{"formula": "the product complex of the gas-phase protolysis PtF6 + CH3OH → Pt(CH3O)F5 + HF", "case": "triplet", "xc": "ωB97M-V//ωB97X-D3(BJ)", "remark": "not checked against measurements; strong spin-orbit coupling is left out", "enthalpy at 298 K relative to the separated reactants [kJ/mol]": -190.8}
{"formula": "SiH2(NEt2)2 adsorbed on fluorinated bixbyite In2O3(111), with 3.4 bridging F per nm²", "case": "coverage 0.56 per nm², reacted: its Si on 1 O, rearranged, and in the adsorbate 1 Si-H bond opened and 1 N-H bond formed", "xc": "rev-vdW-DF2//r²SCAN+rVV10", "remark": "not checked against measurements; electrons probably enter the slab's conduction band, so it's sensitive to the cell and method; other products may be lower", "reactive adsorption energy from the gas (negative if exothermic) [eV]": -2.91}
{"formula": "the gas-phase addition Mo((CH3)3CN)2(N(CH3)2)2 + N2H4 → Mo((CH3)3CNH)((CH3)3CN)(N(CH3)2)2(NH2NH)", "xc": "ωB97M-V//ωB97X-D3(BJ)", "remark": "not checked against measurements", "reaction enthalpy at 298 K [kJ/mol]": 17.3, "Gibbs energy of reaction at 100 °C and 1 bar [kJ/mol]": 93.6, "Gibbs energy of reaction at 200 °C and 1 bar [kJ/mol]": 112.9, "Gibbs energy of reaction at 300 °C and 1 bar [kJ/mol]": 131.7, "Gibbs energy of reaction at 400 °C and 1 bar [kJ/mol]": 150.1}
{"formula": "atomic H adsorbed on Ru/Si-terminated CsCl-type RuSi(110) precovered with 10.3 O per nm²", "case": "0.97 nm² cell", "xc": "rev-vdW-DF2", "remark": "the surface itself rearranges; the layer has a lower arrangement that the search missed; may include a further rebuilding of the surface", "shortest bond from adsorbate H to surface Ru [Å]": 1.63}